Computed values

Within GGA-PBEsol, the solute Pb on the (100) surface of Cu (Fm-3m) (unreconstructed, with the step along [011], on the vicinal (9 -1 1) surface with terraces 11.4 Å wide, one Pb per 7.6 Å of step, with Pb attached to the step as an adatom) (remark: converged only to about 0.04 eV) is found to have a work function change relative to the clean surface of -0.20 eV.
Copper as a solute on the (0001) face of Ru (P63/mmc) (non-reconstructed (01-19) vicinal with terraces of mean width 10.5 Å bounded alternately by A and B steps, Cu dopant on Ru sites in the edge row of the close-packed A step (square-faceted riser), line density 1 per 8.1 Å of step) was studied in GGA-PBEsol (remark: converged only to about 0.04 eV), where its work function change relative to the clean surface equals 0.01 eV.